First-principles data

DFT-PBEsol gives ordered Sr$_{0.5}$Ca$_{0.5}$Se$_{2}$ in C2/m, No. 12 a lattice constant a of 7.724 Å, a b-axis lattice constant of 5.591 Å, a unit-cell edge length c of 7.638 Å, a mass density of 4.472 g/cc and an average nearest-neighbor distance of 2.774 Å.
GW (G0W0@r²SCAN) gives a freestanding sheet of ordered SnSe$_{0.5}$Te$_{0.5}$ a computed band-gap energy of 0.90 eV.
DFT-PBEsol predicts that Ga$_{3}$Ti in Pm-3m, No. 221 (in the TiAl$_{3}$ lattice) has a B$_{0}$ of 100 GPa.
PBEsol+SOC gives GdSn in Pm-3m, No. 221 (in the LaSn lattice) a maximum local spin moment of 6.736 μ_B and a highest atom-resolved orbital moment m$_{L}$ in absolute value of 0.164 μ_B.